Computed values

formula & case & theory & relative coherence contribution to the lattice thermal conductivity at room temperature (BTE, HSE06, mass of one element modified) [%] & proportion of heat-carrying phonon scattering due to 4-phonon interactions at room temperature (Peierls-Boltzmann equation, HSE06 hybrid functional, one element assigned a different mass) [%] & MFP above which phonons carry half of the heat at room temperature (HSE06 Boltzmann transport, mass of one element altered) [nm] & a-axis lattice thermal conductivity at room temperature (BTE, HSE06, atomic mass of one element modified) [W/(m K)] & HSE06 phonon thermal conductivity in the b direction at room temperature from Boltzmann transport theory with one element's mass artificially altered [W/(m K)] & κ$_{lat}$,c (300 K, BTE, HSE06, mass substitution on one element) [W/(m K)] \\
\hline
beta-trigermanium tetranitride & temperature: 300, mass of: Ge, mass: 28.1 & Boltzmann equation in the hybrid HSE06, with Ge's mass set to 28.1 & 0.34 & 5.5 & 146.0 & 56.65 & 56.65 & 146.28 \\